Computed values

When the reaction O-H* + Ta(OEt)5 → O-Ta(OEt)4* + EtOH (first ligand exchange) on hydroxylated α-cristobalite SiO2(101) (single silanols, 4.9 OH/nm²) (calculated in a cell of 1.63 square nanometers) is calculated with r2SCAN+rVV10 (remark: charges from the smooth valence density), the effective Bader charge at the TS geometry of the Ta atom taking part in the reaction is 2.94 e.